Computed values

| compound | space group | case | method | remark | result |
|---|---|---|---|---|---|
| gaseous SiBr(NMe2) | - | name: bromo(dimethylamido)silicon | binary-encounter-Bethe (BEB) theory on Hartree-Fock orbitals with an ωB97M-V threshold | not checked against measurements | 70 eV total electron ionisation (EI) cross-section 14.7 Å²; 100 eV total electron ionisation (EI) cross-section 14.0 Å²; 200 eV total electron ionisation (EI) cross-section 10.8 Å²; 500 eV total electron ionisation (EI) cross-section 6.16 Å²; 1000 eV total electron ionisation (EI) cross-section 3.69 Å² |
| amorphous In-Zn oxide (In:Zn = 1:1) | - | O atom (bonded to 3 In and 1 Zn; 2.90 Å from the defect) at an O vacancy holding two H (charge +2; as one H on metal and a hydroxyl; the missing O was bonded to 3 In and 1 Zn; nearest metals Zn at 1.9 Å, In at 2.2 Å, In at 2.2 Å, In at 2.7 Å and Zn at 3.3 Å) | HSE06 on r2SCAN geometries | such values missed their lab check; a learned potential made the glass; the structure isn't a minimum in HSE06 | C_Q (e²qQ/h) of ¹⁷O 3.95 MHz |
| Al(N(CH3)2)2Cp adsorbed on Al-terminated RuAl(100) | - | - | rev-vdW-DF2 | - | change in zero-point energy upon adsorption -0.01 eV; net charge of the adsorbed species by Bader analysis -1.90 e; ΔΦ upon adsorption (1 adsorbate per 1.61 nm²) -0.43 eV; upper end of the adsorbate's harmonic vibrational spectrum 3082 cm-1 |
| amorphous In-Ga-Zn-O (In:Ga:Zn = 2:1:1) | - | O atom (bonded to 2 In, 1 Ga and 1 Zn; 3.71 Å from the defect) at interstitial H (charge +1; as a hydroxyl; nearest metals Ga at 2.5 Å, In at 2.7 Å, In at 3.0 Å, In at 3.3 Å and Zn at 3.5 Å) | LAK on r2SCAN geometries | such values missed their lab check; a learned potential made the glass | C_Q (e²qQ/h) of ¹⁷O -1.55 MHz |
| monoclinic hafnium(IV) oxide | - | C(O)–Y(Hf) complex, charge 0, at a 3-fold site of O, C1 symmetry, local vibrational mode: the only one | r2SCAN meta-GGA | its lab check passed, but had no case like this | harmonic vibrational wavenumber 873 cm-1; ω_harm (¹²C → ¹³C at the defect's C) 849 cm-1; ω_harm (¹⁶O→¹⁸O, one O at 1.48 Å from defect C) 863 cm-1 |
| amorphous InGaZnO4 with 6.9 OH per nm² | - | tetrakis(dimethylamido)hafnium adsorbed on a full inhibitor layer of (dimethylamino)trimethylsilane (bound by SiMe3(NMe2) + H* → SiC3H9* + C2H7N; 3.4 per nm²), 1.16 nm² cell | optB88-vdW//r2SCAN+rVV10 | not checked against measurements; one patch of a glass that a learned potential made; the slab has a lower form | molecular E_ads, negative for exothermic adsorption -0.86 eV |
| reaction Ir(EtCp)(cod)(g) + 9/2 H2(g) → Ir(s) + 15/2 C2H4(g) | - | cod: 1,5-cyclooctadiene | RPBE//rev-vdW-DF2 | this method missed its lab check, putting depositions too far uphill | ZPE-uncorrected reaction energy (electronic energies only) 0.51 eV; ΔG at 200 °C with each gas at 1 bar -1.84 eV; ΔG at 300 °C with each gas at 1 bar -2.40 eV; ΔG at 400 °C with each gas at 1 bar -2.94 eV |
| W(110) (clean surface) | - | (cyclopentadienyl)tris(dimethylamido)hafnium adsorbed on a full inhibitor layer of trimethylamine (bound by NMe3 → C3H8N* + ½ H2; 3.4 per nm²), 1.48 nm² surface unit cell, gas-phase pressure of 10 Pa | transition-state theory on r2SCAN+rVV10 | not checked against measurements; with estimated vibrations | log10 of the equilibrium fractional coverage by the intact molecule at 250 °C, ignoring reactions -8.7 |
| yttrium replacing zirconium paired with a vacancy of oxygen at the 180-degree domain wall on (100) in polar orthorhombic (Pca21) ZrO2 | - | with the tetragonal pattern reversed and the polar layers in register, charge +1, defect at (0, 0, 0) and (0.25, -0.25, -0.25) of the non-polar parent's cell, 3-fold O site, one defect per 51 Å² of wall | PBEsol on r2SCAN+rVV10 geometries | not checked against measurements; the wall slides freely from some places; the wall is held partway through a step, so it depends on the defects' spacing; uncorrected for its images' field, which can attract the wall | domain-wall binding energy of the defect (positive = bound) 0.829 eV |
| methylated amorphous SiO2 (a model of SiOCH), with 2.8 Si-CH3 and 1.4 OH per nm² | - | (2,4-dimethylpentadienyl)(ethylcyclopentadienyl)ruthenium adsorbed on a full inhibitor layer of (dimethylamino)trimethylsilane (bound by SiMe3(NMe2) + H* → SiC3H9* + C2H7N; 0.7 per nm²), 1.45 nm² cell | transition-state theory on HSE06-D3(BJ)//r2SCAN+rVV10 | not checked against measurements; one patch of a glass that a learned potential made; the slab may have a lower form; with estimated vibrations | log10 of the molecular desorption rate constant in s⁻¹ at 150 °C 11.0; log10 of the molecular desorption rate constant in s⁻¹ at 250 °C 12.5 |
| polar orthorhombic HfO2 with Zr substituting for 75% of the cations | - | 0 GPa, one Zr24Hf8O64 quasirandom supercell, spatially uniform +P to −P switching, cross-plane oxygen motion through Pbcm | HSE06 on r2SCAN+rVV10 geometries | - | calculated bandgap energy (at the transition state) 5.60 eV |
| bond-breaking step SiF4* → SiF3* + F* on silicon-precovered molybdenum (321), 16.2 Si nm⁻² | - | surface cell area 1.11 nm² | harmonic transition-state theory on RPBE//rev-vdW-DF2 | - | log10 γ at 300 °C, γ = reaction probability per gas-surface collision -17.1 |
| InP (F-43m) with Si on 3.7% of the In sites (7.3×10²⁰ cm⁻³) | - | periodic array of neutral dopants, at the undoped r2SCAN+rVV10 lattice, no spin-orbit coupling | r2SCAN meta-GGA | the same calculation in HSE06 missed its lab check | calculated electron-induced band gap change in the pristine host (jellium model, equal carrier density) -0.011 eV |
| gaseous Au(C2H4) | - | name: (ethylene)gold | ωB97X-D3(BJ) | - | Au–C interatomic distance (central atom to ligand) 2.423 Å |
| Y-doped wurtzite AlN with Y on 8.33% of cation sites | - | film orientation (0001), +3% biaxial strain, Al44Y4N48 simulation cell, one quasi-random structure | HSE06 on r2SCAN+rVV10 geometries | this method missed its lab check | calculated bandgap energy (counting any defect levels) 4.58 eV |
| non-centrosymmetric orthorhombic ZrO2 (Pca2_1) with a cation-site Y fraction of 12.5%, a compensating O-site vacancy fraction of 3.12% and the dopants filling neighbouring cation sheets one at a time perpendicular to the a direction | - | variable-cell relaxation to zero stress, Zr28Y4O62 supercell | DFT (PBEsol) | the polar phase is strongly distorted | cell parameter a 5.241 Å; unit-cell edge b 5.103 Å; unit-cell dimension along the c axis 5.107 Å |
| gas-phase DI process e⁻ + CrO2Cl(NH2) → 2e⁻ + CrO2Cl⁺ + NH2 | - | - | r2SCAN-D4//ωB97X-D3(BJ) | not checked against measurements | 0 K thermochemical threshold energy 13.50 eV |
| AlAs | F-43m | coherent twin boundary on (111), a rotation twin, repeated every 36 Å | HSE06 on r2SCAN geometries | not checked against measurements | calculated band gap of the perfect crystal 2.088 eV |
| beta-trisilicon tetranitride | - | Sb(N) center, charge -3, spin 1/2, on the N site with 3 Si at a mean 1.74 Å, about C1 symmetry, nucleus: Si with 2 N at 1.78 to 1.79 Å, 1 Sb at 2.39 Å and 1 Si at 2.40 Å, 2.39 Å from the atom with the most spin | DD-PBE0 on HSE06 geometries | this charge is never the stable one | atomic spin population (Voronoi partitioning) 0.054 electrons |
| amorphous In-Ga-Zn oxide (In:Ga:Zn = 1:3:2) | - | In atom (neighbours O at 2.11, 2.15, 2.19, 2.20, 2.24 and 2.28 Å; nearest metal Ga at 3.01 Å), defect-free, quenched sample 5 | LAK ΔSCF on r2SCAN geometries | not checked against measurements; a learned potential made the glass | indium 3d core-level binding energy minus its mean value in the film without defects 0.08 eV |
| Si substituting for Co at the Σ5 (310)[001] symmetric tilt grain boundary in fluorite CoSi2 | - | antisite coverage of 1 atom per 0.89 nm² | r2SCAN meta-GGA | not checked against measurements; the host has moments that may be an artifact; the fracture surfaces are metastable | ΔW_sep per antisite atom (Rice-Wang, negative for embrittlement), antisite atom at its as-cleaved position -0.62 eV; change in the work of separation per area (antisite atom left where the cleavage finds it) -0.11 J/m²; free-surface segregation energy from a substitutional site in bulk CoSi2 (negative if bound) (antisite atom left where the cleavage finds it) -1.87 eV |
| short-circuited SrRuO3/BaTiO3/SrRuO3 (001) capacitor with a tetragonal P4mm film and SrO-terminated electrodes | - | 17 cation layers, TiO2-terminated, -0.6% biaxial strain, cubic perovskite SrRuO3 strained to match the film, abrupt interfaces, single domain, layers numbered from the interface the polarization points away from | r2SCAN+rVV10 | not checked against measurements | LDOS at EF (cation plane 7) 1.4e-06 per eV per cation; LDOS at EF (cation plane 8) 2.7e-08 per eV per cation; LDOS at EF (cation plane 9) 6.9e-07 per eV per cation; LDOS at EF (cation plane 10) 4e-08 per eV per cation; LDOS at EF (cation plane 11) 7.5e-06 per eV per cation; LDOS at EF (cation plane 12) 7e-07 per eV per cation |
| diamond cubic Si | Fd-3m | Sn on Si's site next to interstitial C, in its lowest form at each charge | HSE06 hybrid DFT | - | (+1/0) donor level above the valence band 0.31 eV; pressure coefficient of the (+1/0) transition level relative to the valence band maximum -7 meV/GPa; pressure coefficient of the (+1/0) transition level relative to the conduction band, as depth below the CBM -10 meV/GPa |
| polar Pca2₁ phase of HfO2 with 12.5 cat.% La and 6.25 cat.% W | - | 0 GPa, one Hf26La4W2O64 quasirandom supercell, spatially uniform +P to −P switching, cross-plane oxygen motion through Pbcm | r2SCAN meta-GGA | not checked against measurements | polarization switching barrier 175.1 meV per formula unit; energy of the polarization-reversed state with respect to the starting state, for a fixed dopant arrangement -4.1 meV per formula unit; half the switched polarization along c 76.2 μC/cm2 |
| reaction between adsorbed cyclo[C(C(C)(CH3))CHCHC(CO)CHCH] and adsorbed O that yields adsorbed cyclo[C(C(C)(CH2))CHCHC(CO)CHCH] and OH on Ru(10-11) | - | - | optB88-vdW//rev-vdW-DF2 | not checked against measurements | energy change of the surface reaction, each species adsorbed on its own 0.39 eV |
| gas-phase ion-pair formation e⁻ + La(vinyl)Cl2 → La(vinyl)Cl⁺ + Cl⁻ + e⁻ | - | - | PBE0-D3(BJ)//ωB97X-D3(BJ) | not checked against measurements | 0 K thermochemical threshold energy 7.14 eV |
| amorphous In-Ga-Zn oxide (In:Ga:Zn = 5:1:6) | - | O atom (bonded to 1 In and 3 Zn at 1.97 to 2.18 Å), defect-free, quenched sample 2 | r2SCAN meta-GGA | such values missed their lab check; a learned potential made the glass | C_Q (e²qQ/h) of ¹⁷O 1.40 MHz; electric field gradient asymmetry parameter 0.82 |
| the aqueous cleavage of the Si-H bond of Si(AsH2)(SiH3)(OH)-H (a cluster model of silicon with arsenic) by OH⁻ | - | 3 further explicit waters, etchant at 1 mol/L, associative path | ωB97M-V/SMD//B3LYP-D4 | this method missed its lab check | free energy of the pre-reaction complex with respect to the isolated reactants at 25 °C -12.6 kJ/mol; activation free energy from the separated reactants to the first transition state (Si–O bond formation) at 25 °C 37.4 kJ/mol; Gibbs free energy of the first intermediate (adduct) relative to the separated reactants at 25 °C -4.8 kJ/mol; Gibbs energy at 25 °C of the second transition state, where the silicon–hydrogen bond breaks, referenced to infinitely separated reactants 44.6 kJ/mol; G(INT2) − G(separated reactants) at 25 °C (bond broken, new group on the center) 20.8 kJ/mol; relative Gibbs energy of the post-reaction complex (25 °C, separated reactants as zero) -88.5 kJ/mol |
| wurtzite ZnO with 4.17% Na and 4.17% Ga on the cation sublattice | - | zero pressure, one Zn44Na2Ga2O48 SQS, single-domain state | r2SCAN meta-GGA | not checked against measurements | piezoelectric stress constant e33 1.24 C m⁻²; piezoelectric stress constant e31 -0.61 C m⁻²; piezoelectric stress constant e15 -0.48 C m⁻²; e31,eff of a substrate-clamped thin film -1.25 C m⁻² |
| adsorbed PtF5 on the Si-terminated (011) facet of PtSi (axes chosen so that b < a < c) | - | - | detailed balance with unit sticking on optB88-vdW//rev-vdW-DF2 | the same calculation in rev-vdW-DF2 missed its lab check on binding energies; some starts fell apart, so it may be short-lived | log10 k_des (s⁻¹) at 200 °C -51.6; log10 k_des (s⁻¹) at 300 °C -39.7; log10 k_des (s⁻¹) at 400 °C -31.3 |
| an O vacancy near the interface of Al2O3 on 4H-SiC(0001) | - | 2.2 Å into the amorphous Al2O3 from interface 2, the C face, (000-1), of 4H-SiC against Al2O3, at a site bonded to 3 Al, Fermi level at the VBM of 4H-SiC, against O2 molecules | HISS | one site in one model; includes a wider rearrangement of the stack; not checked against measurements | formation energy, charge state +1 4.34 eV |
| hcp titanium | - | Re(Ti)–v(Ti) complex, in the energetically most favorable arrangement on its migration route | RPBE | a rival form or path lies close; the same calculation in PBEsol missed its lab check | trace of the relaxation volume tensor -11.7 Å³ |